β-Si3N4(10-10) with 4.5 NH2 and 4.5 NH per nm², after adsorbing 6.0 HF per nm², removal of one surface atom as NH3(g), 1.32 nm² cell; rev-vdW-DF2//r2SCAN+rVV10 (remark: not checked against measurements; an upper bound); removal energy at the easiest site found, with any ligands taken from the surface: 0.44 eV
single Co adatom on Cu(111) with Au in a quarter of its top layer; r2SCAN+rVV10 (remark: the added element's arrangement is assumed); minimum adatom–Cu distance in the ground-state adsorption geometry: 2.35 angstrom; vertical adatom height in the most favourable adsorption site, referenced to the clean surface's outermost atom: 1.58 angstrom; Bader partial charge at the energetically preferred site: 0.30 e; adatom local spin magnetic moment, magnitude, by Hirshfeld analysis at the energetically most favorable site: 2.09 μ_B
wurtzite GaN (P63mc), Zn on Ga's site next to Zn on Ga's site, charge 0, spin 1, about Cs symmetry, nucleus: Ga with 4 N at 1.93 to 1.94 Å, 1.93 Å from the atom with the most spin; DFT-HSE06 (remark: probably depends on the cell's size); CQ(⁶⁹Ga): 4.09 MHz; η: 0.78; ∫(ρ↑ − ρ↓) dV over the atom's Voronoi cell: -0.006 electrons; local s-channel spin population (PAW-sphere projection): -0.007 electrons; integrated p spin density inside the atomic PAW sphere: -0.009 electrons; Nd↑ − Nd↓ in the atom's PAW sphere: 0.012 electrons
transition state of the gas-phase oxidative addition NbCp(CO)3 + CH4 → NbH(CH3)Cp(CO)3, on the singlet surface; ωB97X-D3(BJ); magnitude of ν_imag: 983 1/cm; d(C–H) of the additional bond between the reactants: 1.63 angstrom; Mayer bond order of the additional C–H bond between the two reactants: 0.26; Hirshfeld fragment charge (first reactant): 0.05 e